DFT results

r²SCAN run on cubic copper (Cu) in Fm3̄m, no. 225, Al_Cu-C_i pair, 1.98 Å pair in a 108-site cell, 4 host atoms common to both first shells, C–Cu coordination number 5 (remark: not checked against measurements; may not be converged with the k-mesh) finished: binding energy Eb (positive values indicate an attractive interaction) = -0.042 eV